Simulation summary

a bilayer of ZrSSe (S-Zr-Se from the bottom) on ZrSSe (Se-Zr-S from the bottom) in AcB AcB stacking (stacking listed bottom to top, anions in uppercase) was studied in r2SCAN+rVV10 (remark: not checked against measurements), where its relative energy with respect to AcB CbA stacking equals -20.90 meV per unit cell, its perpendicular distance between facing atomic planes of neighbouring layers equals 3.008 Å, its ω_shear (rigid layers) equals 17.4 cm⁻¹ and its out-of-plane rigid-layer mode frequency equals 35.3 cm⁻¹.